Simulation summary

band alignment in G0W0 (on r²SCAN's bands) gives the (001) surface of Sr2BiInO6 in P21/c (against: water) (remark: from the mean of two faces 1.6 eV apart; about 1.5 eV less on a face of like energy) a conduction-band margin for H₂ generation at pH 7 from one-shot GW of 0.09 eV and a G₀W₀ minimum band-edge margin for overall water splitting at neutral pH on the lowest-energy surface of 0.09 eV.